Simulation summary

- CdZnSnSe4 [I-4]: DFT (PBEsol) (remark: without LO-TO splitting) highest optical phonon frequency at Γ 238 cm^-1
- BiNaO6Sc2 [#146]: DFT (r2SCAN) (remark: without LO-TO splitting) highest optical phonon frequency at Γ 658 cm^-1
- pentacopper silicide [#189]: hybrid DFT (HSE06) (remark: without LO-TO splitting) highest optical phonon frequency at Γ 277 cm^-1
- HfMgO6Y2 [#148]: hybrid DFT (HSE06) (remark: without LO-TO splitting) highest optical phonon frequency at Γ 695 cm^-1
- Ca2O3Zn [#11]: hybrid DFT (HSE06) (remark: without LO-TO splitting) highest optical phonon frequency at Γ 547 cm^-1
- BNbO4 [#82], keeping the BVO4 lattice: DFT (PBEsol) (remark: without LO-TO splitting) highest optical phonon frequency at Γ 1052 cm^-1
- Au2SSe3Tl2 [#38], under uniaxial strain of +2.4% in the [010] direction, other dimensions fixed: MACE-MPA-0 (machine-learned potential) (remark: without LO-TO splitting) highest optical phonon frequency at Γ 290 cm^-1
- AgAlSnTe4 [#82]: DFT (PBEsol) (remark: without LO-TO splitting) highest optical phonon frequency at Γ 308 cm^-1